Sc2TiRh5B2 (space group P4/mbm) by r²SCAN -> shear modulus 107 GPa, Young's modulus 275 GPa
tetragonal CsLiCdTe2 (space group #119) by r2SCAN+rVV10 -> shear modulus 14 GPa, Young's modulus 34 GPa